DFT results

Ni4Zn3Al (#139), at 7.5 GPa by DFT-HSE06 -> D(E) averaged from about 0.2 eV below to about 0.2 eV above EF 0.262 states/eV per atom
Zr3Ag2AuAl3 (#189), on the lattice of Zr3Rh2AuAl3 by DFT-r2SCAN -> D(E) averaged from about 0.2 eV below to about 0.2 eV above EF 0.490 states/eV per atom
Y2PtCu (Fm-3m), on the lattice of Y2PtAg by DFT-r2SCAN -> D(E) averaged from about 0.2 eV below to about 0.2 eV above EF 0.625 states/eV per atom, Fermi-surface average of vF 5.692 10⁵ m/s
SrYPt2Zn2 (#164) by revTPSS (remark: doubtful) -> D(E) averaged from about 0.2 eV below to about 0.2 eV above EF 0.567 states/eV per atom
VMoSe3Te (#156) by vdW-DF2 -> D(E) averaged from about 0.2 eV below to about 0.2 eV above EF 0.317 states/eV per atom, degree of spin polarisation around EF -12.90 %, largest atomic spin magnetic moment 1.096 μB
YPt2Cu (#123) by HISS -> D(E) averaged from about 0.2 eV below to about 0.2 eV above EF 0.130 states/eV per atom
RuCu3 (#187) by HISS+SOC -> D(E) averaged from about 0.2 eV below to about 0.2 eV above EF 0.463 states/eV per atom
Al2TaC3 (P-3m1), +2% biaxial strain in the (10-10) plane, other dimensions held by WC -> D(E) averaged from about 0.2 eV below to about 0.2 eV above EF 0.299 states/eV per atom
α-VIr (Cmmm), -1% uniaxial strain along [100] by DFT-r2SCAN -> D(E) averaged from about 0.2 eV below to about 0.2 eV above EF 0.480 states/eV per atom, Fermi-surface average of vF 3.171 10⁵ m/s, E(ε) − E(0) 1.359 meV per atom, applied uniaxial stress (σ > 0 for tension) -3.443 GPa
In2Ga2NAs3 (#160) by DFT-PBEsol -> D(E) averaged from about 0.2 eV below to about 0.2 eV above EF 0.146 states/eV per atom
LaFe2Ge2 (#139) by HSE12 -> D(E) averaged from about 0.2 eV below to about 0.2 eV above EF 0.275 states/eV per atom
InAu2Sb (R-3m) by DFT (LDA) (remark: doubtful: it relaxed to a cell whose proportions differ from the given one's by over 8%) -> D(E) averaged from about 0.2 eV below to about 0.2 eV above EF 0.395 states/eV per atom, Fermi-surface average of vF 11.35 10⁵ m/s
NbAu2 (#191) by DFT-PBEsol -> D(E) averaged from about 0.2 eV below to about 0.2 eV above EF 0.315 states/eV per atom, Fermi-surface average of vF 6.230 10⁵ m/s
HfRuN (#129) by WC -> D(E) averaged from about 0.2 eV below to about 0.2 eV above EF 0.690 states/eV per atom
WV3Si3Ge (#6) by DFT-PBEsol -> D(E) averaged from about 0.2 eV below to about 0.2 eV above EF 0.633 states/eV per atom
CaPdSi (P4/nmm) by DFT-HSE06 -> D(E) averaged from about 0.2 eV below to about 0.2 eV above EF 0.450 states/eV per atom
Ti2RhPtAl2 (#187) by DFT-HSE06 -> D(E) averaged from about 0.2 eV below to about 0.2 eV above EF 0.372 states/eV per atom
Cu2In (#160) by r2SCAN+D3(BJ)-ATM (remark: doubtful) -> D(E) averaged from about 0.2 eV below to about 0.2 eV above EF 0.320 states/eV per atom, Fermi-surface average of vF 9.076 10⁵ m/s
V2Al (Cmcm) by HISS -> D(E) averaged from about 0.2 eV below to about 0.2 eV above EF 0.511 states/eV per atom
Mg4TiAg (#123) by DFT (LDA) -> D(E) averaged from about 0.2 eV below to about 0.2 eV above EF 0.647 states/eV per atom
BaZnCu (#187) by LDA (VWN) -> D(E) averaged from about 0.2 eV below to about 0.2 eV above EF 0.644 states/eV per atom, Fermi-surface average of vF 5.350 10⁵ m/s
germanium (#139) by DFT-HSE06 -> D(E) averaged from about 0.2 eV below to about 0.2 eV above EF 0.401 states/eV per atom, Fermi-surface average of vF 18.21 10⁵ m/s
VPt5 (#65) by BEEF-vdW -> D(E) averaged from about 0.2 eV below to about 0.2 eV above EF 1.217 states/eV per atom, degree of spin polarisation around EF 26.58 %, largest atomic spin magnetic moment 0.901 μB
TiPd4 (#87) by TASK -> D(E) averaged from about 0.2 eV below to about 0.2 eV above EF 0.894 states/eV per atom
TaCu (#187) by DFT-HSE06 -> D(E) averaged from about 0.2 eV below to about 0.2 eV above EF 0.489 states/eV per atom, Fermi-surface average of vF 6.143 10⁵ m/s, G_VRH 57.45 GPa, E_VRH 153.8 GPa, elastic constant C11 262.7 GPa, elastic constant C12 166.4 GPa
MgCo3Al2 (#123) by SCAN+rVV10 -> D(E) averaged from about 0.2 eV below to about 0.2 eV above EF 0.298 states/eV per atom
TiRh2Al3 (#123) by DFT-r2SCAN -> D(E) averaged from about 0.2 eV below to about 0.2 eV above EF 0.397 states/eV per atom, ħω_p (directional average) 3.717 eV, Drude plasma frequency for light polarized in the basal plane 3.768 eV, Drude ħω_p (c-axis component) 3.613 eV, ρ0λ averaged over transport directions 16.47 10⁻¹⁶ Ω m², ρλ figure of merit for basal-plane transport 15.66 10⁻¹⁶ Ω m²
CaAlIn5 (#123) by DFT-r2SCAN -> D(E) averaged from about 0.2 eV below to about 0.2 eV above EF 0.335 states/eV per atom
zinc-blende cobalt mononitride by SOGGA -> D(E) averaged from about 0.2 eV below to about 0.2 eV above EF 0.698 states/eV per atom, Fermi-surface average of vF 5.098 10⁵ m/s
TaNbCr4 (F-43m) by DFT-HSE06 -> D(E) averaged from about 0.2 eV below to about 0.2 eV above EF 0.559 states/eV per atom, G_VRH 46.64 GPa, E_VRH 132.3 GPa, elastic constant C11 294.0 GPa, elastic constant C12 256.6 GPa, elastic constant C44 84.42 GPa
CaPdRuGe2 (#119) by PBEsol+SOC -> D(E) averaged from about 0.2 eV below to about 0.2 eV above EF 0.362 states/eV per atom
FeGa2Se4 (P-42m) by optB88-vdW (remark: not the ground state) -> D(E) averaged from about 0.2 eV below to about 0.2 eV above EF 0.302 states/eV per atom, degree of spin polarisation around EF -96.81 %, largest atomic spin magnetic moment 3.203 μB